First-principles data

* zero-bias junction of FE HfO2(001) (Pca2_1) with Ta-terminated TaC(111) on both sides, 8-cation-layer film, NaCl-type TaC coherently strained to it, single domain, atomically abrupt interfaces, cubic fluorite as the polarization reference: RPBE on r2SCAN+rVV10 geometries (remark: the same calculation in HSE06 missed its lab check) electron SBH at the interface on the tail side of the polarization vector 1.29 eV, electron injection barrier at the electrode to which the polarization points 1.89 eV, Φp (P pointing away from the interface) 3.31 eV, hole barrier height for polarization directed toward the interface 2.72 eV
* a free-standing (0001) film of 10 cation layers cut from wurtzite (P63mc) GaN, 2×2 cell, with 3 × (OH⁻ added on the positive face and H⁺ added on the negative face) per 35 Å² cell: r2SCAN+rVV10 (remark: not checked against measurements) cation Bader charge averaged over cation layer 7 (layer 1 at the positive polar face) 1.62 e, cation Bader charge averaged over cation layer 8 (layer 1 at the positive polar face) 1.62 e, cation Bader charge averaged over cation layer 9 (layer 1 at the positive polar face) 1.62 e, cation Bader charge averaged over cation layer 10 (layer 1 at the positive polar face) 1.63 e
* Pca2_1 Hf0.5Zr0.5O2 (001) slab in vacuum (6 cation layers), polar axis along [001], Hf and Zr ordered in alternate layers, 1×2 supercell, OH⁻ and H⁺ adsorbed on the positive and negative faces respectively, 3 of each per 53 Å²: one-shot HSE06 on r2SCAN+rVV10 orbitals and geometries (remark: not checked against measurements; sensitive to the arrangement of H; the k-mesh can miss a band edge) ionization energy at the positive polar face 7.89 eV, ionization energy (IE) at the face with negative polarization charge 7.24 eV, electron affinity χ of the positively poled surface 2.34 eV, EA (negative polar face) 1.68 eV, computed electronic band gap (counting any surface states) 5.55 eV
* decomposition of the MoI adsorbate to Mo and I adatoms on silicon-terminated tetragonal MoSi2(112): harmonic transition-state theory on optB88-vdW//rev-vdW-DF2 (remark: the same calculation in rev-vdW-DF2 missed its lab check on barriers) log₁₀ of the forward rate constant kf (s⁻¹) at 200 °C 3.9, log₁₀ of the forward rate constant kf (s⁻¹) at 300 °C 5.4, log₁₀ of the forward rate constant kf (s⁻¹) at 400 °C 6.4, log10 of the reverse reaction rate per site in s⁻¹ at unit coverages and 300 °C 11.7
* amorphous Ga2O3, Ga atom (with a share of the trapped electrons; neighbours O at 1.88, 1.97 and 1.99 Å; nearest metal Ga at 2.67 Å; 1.55 Å from the defect) at an O vacancy (charge 0; the missing O was bonded to 3 Ga; nearest metals Ga at 1.5 Å, Ga at 1.6 Å, Ga at 2.2 Å, Ga at 3.4 Å and Ga at 3.5 Å): r2SCAN ΔSCF (remark: not checked against measurements; a learned potential made the glass) ΔEB(Ga 2p) with respect to the pristine-film Ga average -0.64 eV
* CH3NH(ads) → CH3N(ads) + H(ads) on HfN(100) with mixed Hf/N termination: r2SCAN+rVV10//rev-vdW-DF2 (remark: not checked against measurements; the program warned about an electronic state) ΔEr (each adsorbed species calculated separately) 0.25 eV
* amorphous silicon oxyfluoride (SiOF) whose F atomic fraction is 7% (represented by Si36F8O68), reaction Si-F + NH3 → Si-NH2 + HF of one molecule with one Si-F bond, minimum over the sampled bonds of this type: r2SCAN+rVV10 (remark: barely checked against measurements; the glass is a bond-switching model; probably about 0.2 eV too low, to judge by coupled cluster on molecules) ETS (vs. free gas + empty glass) 0.45 eV
* ZrCuGe [#62], r²SCAN meta-GGA geometry, axes labelled c, a, b from longest to shortest: DFT (r2SCAN) a-axis ρ₀λ figure of merit in the constant-mean-free-path approximation 14.3 ×10⁻¹⁶ Ω m², resistivity–mean free path product for transport along b, constant-λ approximation 24.7 ×10⁻¹⁶ Ω m², ρλ along the c axis at constant λ 25.2 ×10⁻¹⁶ Ω m², constant-mean-free-path ρλ (harmonic mean over the three principal axes) 20.0 ×10⁻¹⁶ Ω m²
* gas-phase reaction SeClI → SeCl + I: CCSD(T)//PBE0-D3(BJ) (remark: spin-orbit coupling is treated only roughly) bond dissociation enthalpy at 298 K 153.1 kJ mol⁻¹
* amorphous Al2O3 with 7.2×10¹⁴ F atoms/cm², reaction Al(acac)2* + F* → Al vacancy + AlF(acac)2(g) at a top Al atom (originally bonded to 2 O and 2 F), 1.11 nm^2 surface supercell: HSE06-D3(BJ)//r2SCAN+rVV10 (remark: not checked against measurements; crowded by its periodic images; one patch of a glass that a learned potential made; the surface is metastable, as it has a lower form) energy to desorb the etch product 3.04 eV
* amorphous mixed oxide of indium, gallium and zinc in the atomic proportions 2:1:1, Ga atom (bonded to 5 O at 1.88 to 2.12 Å), pristine structure from quench run 1: DFT (r2SCAN) (remark: such values missed their lab check; a learned potential made the glass) ⁷¹Ga quadrupole coupling constant (C_Q) -26.6 MHz, η (EFG) 0.30
* Re [P63/mmc], slip by 1/3[1-100] on (0001), under 3% compressive strain along the plane's normal, counting the work against that constant stress: RPBE on r2SCAN geometries (remark: not checked against measurements) unstable stacking-fault energy, relaxed only along the normal 753 mJ/m², γ-surface energy at the full slip vector, atoms relaxed only perpendicular to the slip plane 221 mJ/m²
* product complex that precedes separation into Al(CH3O)(CH3)2 and Si(CH3)(OSiH3)3 in the vapor-phase Al(CH3)3 + Si(OCH3)(OSiH3)3 reaction, singlet; second reactant: a molecular model of a methoxy group; surface modeled: silica: r2SCAN-D4//ωB97X-D3(BJ) (remark: not checked against measurements) relative enthalpy ΔH at 298 K (isolated reactants taken as zero) -116.1 kJ mol⁻¹
* SiC (silicon carbide) [#216], boron on a carbon site at a coherent twin boundary (CTB) on (111), ortho-twin, in the -1 charge state: DFT (r2SCAN) (remark: not checked against measurements) dopant segregation energy at the site closest to the fault plane, taken from the side of the polar fault with the lower dopant energy, negative values meaning segregation is favored 0.102 eV, minimum segregation energy over sites near the planar fault, for the side of the polar fault on which the defect has the lower energy, negative if bound to the fault -0.033 eV
* (La, Cl) co-doped rutile TiO2 with 2 La replacing Ti and 2 Cl replacing O in 8 formula units, most stable of the configurations considered, sp. gr. P1, a ≤ b (ideal rutile axes), single domain at 0 K, cell fixed at its stress-free shape and volume: DFT-LDA (remark: the same calculation in r2SCAN+rVV10 missed its lab check; the rutile cell is probably only metastable; the rutile cell is partly reconstructed; undoped rutile TiO2 comes out much too soft) a-axis large-signal dielectric constant κ for a ±1 MV/cm field swing 27.0, induced polarization P_ind (1 MV/cm, E ∥ a, stiffer sense) 2.30 μC cm⁻², stored energy density ∫E dP from 0 to 1 MV/cm along a, in the stiffer sense 1.15 J/cm³, field-induced polarization along a at 1 MV/cm (softer sense) 2.31 μC cm⁻², energy storage density (ESD) at 1 MV/cm in the softer of the ±a directions 1.15 J/cm³
* tetragonal magnesium fluoride, O at the F position: DD-RSH-CAM (remark: this method missed its lab check on levels) spectral width of the emission at T = 300 K (h⁺ capture, initial q = -1) 0.91 eV
* a 3-atom In cluster on TiN(111), with a full layer of O in the places of the next N, lowest form found, unreacted with the surface: r2SCAN+rVV10 (remark: this method missed its lab check; an idealized termination) average adatom–adatom binding energy per atom of the cluster, isolated-adatom reference (positive = attractive) -0.18 eV, E_(N−1) + E1 − EN (adsorbed clusters and isolated adatom) -0.31 eV, binding energy per atom relative to free atoms (positive = bound) 2.58 eV
* α-cristobalite SiO2 (101) with silanol number αOH = 4.9 nm⁻² (single silanols), surface Si atom (bonded to 3 O, and to O of the adsorbate; 1.9 Å below the adsorbate-free surface's top heavy atom) beside reacted butanal (turned into C4H9O2 (with OH from the slab, on Si)), surface concentration Γ = 0.61 nm⁻²: PBEsol ΔSCF on r2SCAN+rVV10 geometries (remark: its lab check passed, but had no case like this; other products may be lower) Si 2p3/2 core-level binding energy (CLBE, from the surface's pre-adsorption vacuum level, aligned to one measured peak) 108.19 eV, Si 2p3/2 BE shift from the substrate signal -0.21 eV
* gas-phase abstraction Ir(acac)(cod) + H → Ir(cyclo[CH2CH2CHCHCH2CHCHCH])(acac) + H2, acac: acetylacetonate, cod: 1,5-cyclooctadiene: transition-state theory with Eckart tunneling on PBE0-D3(BJ)//ωB97X-D3(BJ) (remark: not checked against measurements) log₁₀ of the rate coefficient in cm³ molecule⁻¹ s⁻¹ at 100 °C in the high-pressure limit -11.2, log₁₀ of the rate coefficient in cm³ molecule⁻¹ s⁻¹ at 200 °C in the high-pressure limit -11.0, log₁₀ of the rate coefficient in cm³ molecule⁻¹ s⁻¹ at 300 °C in the high-pressure limit -10.9, log₁₀ of the rate coefficient in cm³ molecule⁻¹ s⁻¹ at 400 °C in the high-pressure limit -10.8
* single MoS2 layer on BcB sites between two WS2 layers on AbA sites, site letters run upward, cations lowercase and anions uppercase, layers constrained to equal in-plane lattice constants: rev-vdW-DF2 (remark: not checked against measurements) vertical distance between the adjacent surface atomic planes of layers 1 and 2, counted from the bottom 3.030 Å, vertical distance between the adjacent surface atomic planes of layers 2 and 3, counted from the bottom 3.030 Å
* water-induced Si-C bond scission in the Si(OH)3-CH2SiH3 cluster model of SiC or SiCO in aqueous solution, 3 further explicit waters, in pure water, an alternative to the lowest path found, dissociative path: r2SCAN-D4/SMD//B3LYP-D4 (remark: this method missed its lab check) free energy of activation ΔG_act (25 °C, max. rise from reactants or any prior minimum) 172.8 kJ mol⁻¹
* gas-phase dissociative ionization e⁻ + PtMe(cod) → Pt(cod) + CH3⁺ + 2 e⁻, cod: 1,5-cyclooctadiene: PBE0-D3(BJ)//ωB97X-D3(BJ) (remark: not checked against measurements) thermochemical onset at 0 K 12.70 eV
* asymmetric 35.4° grain boundary (1 -4 1)/(-11 -4 5) (Σ27) in CsCl-type IrAl: PBEsol + Landauer transport (remark: the same calculation in r2SCAN missed its lab check on pure metals' clean boundaries; may not be converged) specific resistance 7.40 fΩ m², 1 − T̄ (T̄ = mean electron transmission probability) 70.8 %, specific Landauer conductance (per unit area) 0.09558 ×10¹⁵ S/m²
* gaseous SCl3, name: sulfur trichloride: binary-encounter-Bethe (BEB) theory on Hartree-Fock orbitals with an ωB97M-V threshold (remark: not checked against measurements) electron-impact TICS at 10 eV 0.0445 Å², electron-impact TICS at 12 eV 0.261 Å², electron-impact TICS at 15 eV 1.50 Å², electron-impact TICS at 20 eV 4.42 Å², electron-impact TICS at 30 eV 8.45 Å², electron-impact TICS at 50 eV 11.7 Å²